Q: What does harmonic transition-state theory on r²SCAN+rVV10//rev-vdW-DF2 give for the reaction Ni(tmeda)* → Ni* + tmeda* on Ni-terminated δ-Ni2Si(100) (axes b < a < c) (tmeda: tetramethylethylenediamine) (remark: the same calculation in rev-vdW-DF2 missed its lab check on barriers)?
A: The 200 °C forward rate constant, log10(k/s⁻¹) is 3.2, the 300 °C forward rate constant, log10(k/s⁻¹) is 5.1, the 400 °C forward rate constant, log10(k/s⁻¹) is 6.3 and the common logarithm of the rate constant of the back reaction in s⁻¹ per site, at 300 °C and unit coverages is 6.2.

Task: estimate the harmonic transition-state theory on r²SCAN+rVV10//rev-vdW-DF2 result for the dissociation of adsorbed CCCCC into adsorbed CCC and C2 on the Si-terminated CoSi$_{2}$(111) surface (remark: the same calculation in rev-vdW-DF2 missed its lab check on barriers; the surface itself rearranges).
Answer: 200 °C forward rate constant, log10(k/s⁻¹) -3.9, 300 °C forward rate constant, log10(k/s⁻¹) -0.8, 400 °C forward rate constant, log10(k/s⁻¹) 1.3 and common logarithm of the rate constant of the back reaction in s⁻¹ per site, at 300 °C and unit coverages 4.1

Q: What does harmonic transition-state theory on r²SCAN+rVV10//rev-vdW-DF2 give for the elementary step AlH$_{3}$* + * → AlH$_{2}$* + H* on Al$_{3}$Ti(110) with Al termination (remark: the same calculation in rev-vdW-DF2 missed its lab check on barriers)?
A: The 200 °C forward rate constant, log10(k/s⁻¹) is 10.0, the 300 °C forward rate constant, log10(k/s⁻¹) is 10.6, the 400 °C forward rate constant, log10(k/s⁻¹) is 11.0, the common logarithm of the rate constant of the back reaction in s⁻¹ per site, at 300 °C and unit coverages is 10.8 and the log10 of the reactive sticking coefficient at 300 °C is 0.0.

Task: estimate the harmonic transition-state theory on r²SCAN+rVV10//rev-vdW-DF2 result for the reaction Mo(CH2CHCH2)Cp(CO)2* → Mo(CH2CHCH)Cp(CO)2* + H* on Mo(110) precovered with 1.1 (Cp) per nm² (1.75 nm² cell) (remark: the same calculation in rev-vdW-DF2 missed its lab check on clean surfaces' barriers; it may split as it lands; may be too fast, as any rise to the separated fragments isn't counted).
Answer: 200 °C forward rate constant, log10(k/s⁻¹) 8.0, 300 °C forward rate constant, log10(k/s⁻¹) 9.0 and 400 °C forward rate constant, log10(k/s⁻¹) 9.6